PET-OMat-S (machine-learned potential) gives GaInP₂ (112̄0) (P3m1) (6.0 Å thin film) a surface energy of 0.6 J/m². HSEsol gives a ruthenium-for-hafnium substitution (Ru(Hf)) in scheelite hafnium germanate (substitution level 1/4) a calculated gap between filled and empty levels of 2.172 eV, a net spin moment of the cell of 2 μB and a largest spin moment on one atom of 1.368 μB. TASK gives ZnCu₂SiS₃Se (Cm) a calculated widest gap near the Fermi level of 2.168 eV and a calculated gap between filled and empty levels of 2.168 eV. r2SCAN predicts that Ga₃Tl₆Zr₂Hf (Fmmm) has a formation energy of 0.0 eV per atom. PBEsol predicts that a (110) film of ScPt2In (about 7 Å thick, with Cd for the outermost In) has a density of states within about 0.2 eV of the Fermi level of 0.373 states/eV per atom. PBEsol predicts that a neutral titanium vacancy (V(Ti)) in BiPdTi₆ (Pm3̄) (relative to the pure elements, supercell of 32 atoms) has a formation energy of 2.2 eV. HSE06 predicts that the (100) surface of MgRh2Ni (I-4m2) (7.5 Å film) has a calculated band gap of 0.0 eV. MS1 gives WNb (110) (P4/nmm) (11.2 Å thin film) (remark: doubtful: it includes the strain energy of another functional's geometry) a surface energy of 3.6 J/m².